First-principles data

According to LAK on r²SCAN geometries, a Ga atom (bonded to 4 O at 1.80 to 1.88 Å) (the lower in coupling of 2 such) in amorphous Ga-Zn-O with Ga:Zn = 2:1 (melt-quench model no. 4, without defects) (remark: such values missed their lab check; a learned potential made the glass) has a ⁷¹Ga NMR quadrupolar coupling parameter C_Q of -10.6 MHz.
At the LAK on r²SCAN geometries level, a Ga atom (bonded to 4 O; 3.64 Å from the defect) at interstitial H (charge -1; as H on metal; nearest metals Ga at 1.6 Å, Ga at 1.8 Å, Ga at 2.8 Å, Ga at 2.8 Å and Ga at 3.0 Å) in glassy Ga2O3 (remark: such values missed their lab check; a learned potential made the glass; usually not the lowest form at this charge; includes a lasting rearrangement of the glass) shows a ⁷¹Ga NMR quadrupolar coupling parameter C_Q of 19.4 MHz.
At the DFT (r2SCAN) level, a Ga atom (bonded to 4 O; 2.99 Å from the defect) at interstitial H (charge +1; as a hydroxyl; nearest metals Ga at 2.4 Å, Zn at 2.5 Å, Ga at 3.0 Å, Ga at 3.1 Å and Ga at 3.2 Å) in amorphous Ga-Zn oxide (Ga:Zn = 5:1) (remark: such values missed their lab check; a learned potential made the glass) shows a ⁷¹Ga NMR quadrupolar coupling parameter C_Q of 21.5 MHz and an asymmetry parameter η of the electric field gradient tensor of 0.79.
At the DFT (r2SCAN) level, a Ga atom (neighbours O at 1.87, 1.89, 1.96, 1.97 and 2.03 Å; nearest metal Ga at 2.97 Å; 3.92 Å from the defect) at an O vacancy (charge +2; the missing O was bonded to 3 Ga; nearest metals Ga at 2.1 Å, Ga at 2.4 Å, Ga at 3.0 Å, Ga at 3.1 Å and Ga at 3.6 Å) in amorphous In-Ga-O with In:Ga = 1:5 (remark: such values missed their lab check; a learned potential made the glass; includes a lasting rearrangement of the glass) shows a ⁷¹Ga NMR quadrupolar coupling parameter C_Q of -13.6 MHz and an asymmetry parameter η of the electric field gradient tensor of 0.75.
At the LAK on r²SCAN geometries level, a Ga atom (bonded to 4 O; 3.39 Å from the defect) at an O vacancy (charge 0; the missing O was bonded to 2 Ga and 1 Zn; nearest metals Zn at 1.4 Å, Ga at 1.7 Å, Ga at 3.0 Å, Ga at 3.1 Å and Ga at 3.4 Å) in amorphous Ga-Zn-O with Ga:Zn = 1:1 (remark: such values missed their lab check; a learned potential made the glass; the sign means little, as η is near 1) shows a ⁷¹Ga NMR quadrupolar coupling parameter C_Q of 18.6 MHz.
According to HSE06 on r²SCAN geometries, a Ga atom (bonded to 4 O; 3.55 Å from the defect) at interstitial H (charge -1; as a hydroxyl; nearest metals In at 2.4 Å, Zn at 2.4 Å, In at 2.5 Å, Ga at 2.6 Å and In at 3.1 Å) in amorphous In-Ga-Zn oxide (In:Ga:Zn = 3:2:1) (remark: such values missed their lab check; a learned potential made the glass; metals trap two of the electrons, and in HSE06 such forms are almost never as stable as charge +1) has a ⁷¹Ga NMR quadrupolar coupling parameter C_Q of 22.3 MHz.
At the HSE06 on r²SCAN geometries level, a Ga atom (bonded to 5 O; 3.21 Å from the defect) at interstitial H (charge -1; as H on metal; nearest metals In at 1.9 Å, In at 2.0 Å, Ga at 3.2 Å, Ga at 3.2 Å and In at 3.5 Å) in amorphous In-Ga-O with In:Ga = 1:2 (remark: such values missed their lab check; a learned potential made the glass; usually not the lowest form at this charge; includes a lasting rearrangement of the glass) shows a ⁷¹Ga NMR quadrupolar coupling parameter C_Q of 9.4 MHz.
According to LAK on r²SCAN geometries, a Ga atom (bonded to 4 O; 2.75 Å from the defect) at an O vacancy with one H 3.9 Å away (charge -1; as H on metal; the missing O was bonded to 4 Zn; the metals nearest to the vacant site are Zn at 1.6 Å, Zn at 1.8 Å, Zn at 1.9 Å, Zn at 2.1 Å and Zn at 2.9 Å) in amorphous Ga-Zn-O with Ga:Zn = 1:2 (remark: such values missed their lab check; a learned potential made the glass; it may ionize in a larger cell; metals trap two of the electrons, and in HSE06 such forms are almost never as stable as charge +1) has a ⁷¹Ga NMR quadrupolar coupling parameter C_Q of 11.1 MHz.
At the r²SCAN with semicore states level, a Ga atom (bonded to 4 O at 1.78 to 1.90 Å) in a-InGaZnO (In:Ga:Zn = 1:4:1) (melt-quench model no. 4, without defects) (remark: such values missed their lab check; a learned potential made the glass; the sign means little, as η is near 1) shows a ⁷¹Ga NMR quadrupolar coupling parameter C_Q of -24.8 MHz.
According to LAK on r²SCAN geometries, a Ga atom (bonded to 6 O; to 5 O without the defect; 2.45 Å from the defect) at an O vacancy holding two H (charge +2; as one H on metal and a hydroxyl; the missing O was bonded to 2 In and 1 Ga; nearest metals Ga at 1.7 Å, In at 2.3 Å, In at 2.9 Å, In at 3.3 Å and Zn at 3.4 Å) in a-InGaZnO (In:Ga:Zn = 3:1:1) (remark: such values missed their lab check; a learned potential made the glass; includes a lasting rearrangement of the glass) has a ⁷¹Ga NMR quadrupolar coupling parameter C_Q of -22.9 MHz.